Simulation summary

[transition-state theory on optB88-vdW//r2SCAN+rVV10] bare W(110), trimethoxy(propyl)silane adsorbed, 1.13 nm² cell, gas at 10 Pa (remark: not checked against measurements; the adsorbed molecule has a nearly broken bond): log10 of the fractional coverage of physisorbed or chemisorbed intact molecules in equilibrium with the gas at 250 °C, not counting reactions = 0.0
[transition-state theory on optB88-vdW//r2SCAN+rVV10] bare Ru(0001) surface, tricarbonyl(1,3-cyclohexadiene)ruthenium adsorbed on a full inhibitor layer of butanethiol (bound by BuSH → C4H9S* + ½ H2; 5.7 per nm²), 1.57 nm² supercell, gas pressure 10 Pa (remark: not checked against measurements; with estimated vibrations): log10 of the fractional coverage of physisorbed or chemisorbed intact molecules in equilibrium with the gas at 250 °C, not counting reactions = -9.1
[transition-state theory on ωB97M-V//r2SCAN+rVV10] pristine amorphous HfO2, tetrakis(ethylmethylamido)hafnium adsorbed, 1.19 nm² supercell, gas pressure 10 Pa (remark: not checked against measurements; crowded by its periodic images; one patch of a glass that a learned potential made; the adsorbed molecule has a nearly broken bond): log10 of the fractional coverage of physisorbed or chemisorbed intact molecules in equilibrium with the gas at 250 °C, not counting reactions = 0.0
[transition-state theory on rev-vdW-DF2//r2SCAN+rVV10] NH2/NH-terminated amorphous Si3N4 (4.3 NH2/nm², 4.3 NH/nm²), dimethylbis(methylcyclopentadienyl)hafnium adsorbed on a full inhibitor layer of acetylacetone (enol) (bound by Hacac + NH2* → C5H7O2* + NH3; 3.4 per nm²), 1.16 nm² supercell, gas pressure 10 Pa (remark: not checked against measurements; one patch of a glass that a learned potential made; the slab has a lower form; with estimated vibrations): log10 of the fractional coverage of physisorbed or chemisorbed intact molecules in equilibrium with the gas at 250 °C, not counting reactions = -8.7
[transition-state theory on rev-vdW-DF2//r2SCAN+rVV10] amorphous SiO2 with 4.1 OH per nm², butanethiol adsorbed, 1.45 nm² cell, gas at 10 Pa (remark: not checked against measurements; one patch of a glass that a learned potential made; the slab has a lower form): log10 of the fractional coverage of physisorbed or chemisorbed intact molecules in equilibrium with the gas at 250 °C, not counting reactions = -5.6
[transition-state theory on optB88-vdW//r2SCAN+rVV10] bare Cu(111), methoxo(methyl)bis(methylcyclopentadienyl)hafnium adsorbed on a full inhibitor layer of acetic acid (bound by AcOH → C2H3O2* + ½ H2; 6.7 per nm²), less one molecule per cell,, 1.48 nm² cell, gas at 10 Pa (remark: not checked against measurements; the inhibitors move aside, over an unknown barrier; with estimated vibrations): log10 of the fractional coverage of physisorbed or chemisorbed intact molecules in equilibrium with the gas at 250 °C, not counting reactions = -7.2
[transition-state theory on rev-vdW-DF2//r2SCAN+rVV10] bare Mo(110), MoOCl4 adsorbed on a full inhibitor layer of butylphosphonic acid (bound by BuPO3H2 → PC4H10O3* + ½ H2; 5.9 per nm²), 1.54 nm² cell, gas at 10 Pa (remark: not checked against measurements; each molecule is taken to wait as the bound ion; the adsorbed precursor is ionized, so this holds only at about one per cell; with estimated vibrations): log10 of the fractional coverage of physisorbed or chemisorbed intact molecules in equilibrium with the gas at 400 °C, not counting reactions = -1.4
[transition-state theory on HSE06-D3(BJ)//r2SCAN+rVV10] amorphous Al2O3 with 7.2 OH/nm², WCl5 adsorbed on a full inhibitor layer of bis(dimethylamino)dimethylsilane (bound by SiMe2(NMe2)2 + H* → SiC4H12N* + C2H7N; 1.8 per nm²), less one molecule per cell,, 1.11 nm² supercell, gas pressure 10 Pa (remark: not checked against measurements; one patch of a glass that a learned potential made; the slab has a lower form; with estimated vibrations): log10 of the fractional coverage of physisorbed or chemisorbed intact molecules in equilibrium with the gas at 400 °C, not counting reactions = -0.1
[transition-state theory on rev-vdW-DF2//r2SCAN+rVV10] clean (100) surface of TiN, MoOCl4 adsorbed on a full inhibitor layer of acetic acid (bound by AcOH → C2H3O2* + ½ H2; 5.6 per nm²), 1.78 nm² supercell, gas pressure 10 Pa (remark: not checked against measurements; each molecule is taken to wait as the bound ion; the adsorbed precursor is ionized, so this holds only at about one per cell; with estimated vibrations): log10 of the fractional coverage of physisorbed or chemisorbed intact molecules in equilibrium with the gas at 400 °C, not counting reactions = -0.8
[transition-state theory on rev-vdW-DF2//r2SCAN+rVV10] amorphous Ta2O5 with 4.7 OH/nm², HfCl4 adsorbed, 1.27 nm² supercell, gas pressure 10 Pa (remark: not checked against measurements; one patch of a glass that a learned potential made; the slab has a lower form): log10 of the fractional coverage of physisorbed or chemisorbed intact molecules in equilibrium with the gas at 250 °C, not counting reactions = 0.0